Simulation summary

Crystal	Symmetry	Method	Result
K2CuPdCl6	P21/m	r2SCAN+rVV10	net magnetic moment 0.0 μB per atom
manganese cobalt boride Mn₃Co₃B₂	Amm2, No. 38	r²SCAN	volume 10 Å³ per atom
manganese vanadium iodide MnVI₅	P1̄, No. 2	r2SCAN+U+rVV10	density 5.05 g/cm³; energy above competing phases 14 meV/atom
Co-Ni-Pt compound CoNiPt₂	P4/mmm, No. 123	r2SCAN+rVV10	formation energy -0.1 eV per atom